First-principles data

formula	case	theory	remark	result
clean monoclinic HfO2(001) surface	surface O atom (bonded to 4 Hf; 2.8 Å below the adsorbate-free surface's top heavy atom) beside reacted acetic acid (split into C2H3O (on Hf and O) and OH (on Hf)), 0.95 nm⁻² coverage	PBEsol ΔSCF on r2SCAN+rVV10 geometries	its lab check passed, but had no case like this; the surface is metastable, as it has a lower form; other products may be lower	core-level O 1s binding energy (from the vacuum level of the adsorbate-free surface, calibrated to one measured line) 536.40 eV; core-level O 1s binding-energy shift (relative to the substrate's own line) 0.22 eV
amorphous SiO2 with 4.1 OH per nm²	surface O atom (bonded to Si, and to W of the adsorbate; 0.5 Å below the adsorbate-free surface's top heavy atom) beside reacted WF6 (split into F5W (on O) and F (on Si)), coverage 0.69 per nm²	r2SCAN ΔSCF on r2SCAN+rVV10 geometries	its lab check passed, but had no case like this; one small patch, and a learned potential made the glass; the surface is metastable, as it has a lower form; other products may be lower	core-level O 1s binding energy (from the vacuum level of the adsorbate-free surface, calibrated to one measured line) 538.70 eV; core-level O 1s binding-energy shift (relative to the substrate's own line) 0.50 eV; initial-state part of the O 1s shift (relative to the substrate's own line) 1.13 eV; final-state (screening) part of the O 1s shift (relative to the substrate's own line) -0.63 eV
hydroxylated α-Al2O3(0001) (15.3 bridging OH/nm²)	surface O atom (bonded to 2 Al, and to Mo of the adsorbate; 0.1 Å below the adsorbate-free surface's top heavy atom; one of 2 alike) beside the adsorbed product of the step O-H* + O-MoF5* → (O)2MoF4* + HF (earlier: MoF6 binds at O-H and loses F as HF), 0.73 nm⁻² coverage	HSE06 ΔSCF on r2SCAN+rVV10 geometries	its lab check passed, but had no case like this; the product may have lower forms	core-level O 1s binding energy (from the vacuum level of the adsorbate-free surface, calibrated to one measured line) 534.73 eV; core-level O 1s binding-energy shift (relative to the substrate's own line) 0.58 eV
Si0.5Ge0.5(100)-(2×1) slab whose dimer atoms each carry one H	O atom (in C5H11O2; bonded to H and C) of reacted tBuCOOH (turned into C5H11O2 (with H from the slab, on Si)), 0.82 nm⁻² coverage	HSE06 ΔSCF on r2SCAN+rVV10 geometries	one random arrangement of the alloy; other products may be lower	core-level O 1s binding energy (from the vacuum level of the adsorbate-free surface, calibrated to one measured line) 537.41 eV